Pt3Cd3Ga2 (space group Pmm2) by DFT (PBEsol) -> atomic volume 17 Å^3/atom
Sr6Cr5O15 (space group C2) by PBE+U -> maximum site-projected spin moment 2.770 μ_B
PtTiSi (space group F-43m) by revPBE (remark: doubtful) -> D(E) averaged from about 0.2 eV below to about 0.2 eV above EF 0.959 states/eV per atom
ordered Rb0.5K0.5AlF4 (space group Cmmm) by r2SCAN+rVV10 (remark: doubtful) -> orientationally averaged effective hole mass (harmonic average) 3.273 m₀
CoZr2O5 (space group Cmcm) by DFT (r2SCAN) -> magnetization M 0.4 μB per atom
Zn2GaSc3O8 (space group R-3m) by DFT (PBEsol) -> B0 165 GPa
hexagonal lanthanum oxysulfide, +2.25% shear deformation between [11-20] and [1-100] by HSE06@PBE -> computed band-gap energy 4.4 eV
YScInN3 (space group I4mm), +2% (100) biaxial strain by DFT (PBEsol) -> ΔE vs. the undeformed cell 11.35 meV/atom, average of the two in-plane principal stresses (tension taken as positive) 6.872 GPa
Sr2BiTaO6 (space group Pmm2) by r2SCANh -> computed smallest direct gap 3.195 eV
zincblende aluminum phosphide (space group F-43m), (001)-plane biaxial strain: +1.6%, cell clamped out of plane by DFT-LDA -> electron band mass 0.34 m₀
Cs2SnBr3I3 (space group R3m), -2% (11-20) biaxial strain by PET-MAD-S 1.6 (machine-learned potential) -> ΔE vs. the undeformed cell 2.307 meV/atom, average of the two in-plane principal stresses (tension taken as positive) -0.504 GPa
VFe2Al (space group Fm-3m), +1% biaxial strain in the (110) plane by SevenNet-l3i5 (machine-learned potential) -> minimum optical phonon frequency ω_min at the Γ point (imaginary modes negative) 198.0 cm⁻¹